When the (100) facet of orthorhombic MgCd3Te4 [Amm2] is calculated with r2SCAN, the surface formation energy is 0.3 J m⁻².
When the (0001) facet of rhombohedral Ag2MoCl6 [R-3] is calculated with r²SCAN+rVV10, the surface formation energy is 0.2 J m⁻².
We ran r2SCAN on the (001) facet of tetragonal HfCd [P4/nmm] and found that its surface formation energy is 1.0 J m⁻².
When the (210) surface of B2 ScAl [Pm-3m] is calculated with r²SCAN+rVV10, the surface formation energy is 1.7 J m⁻².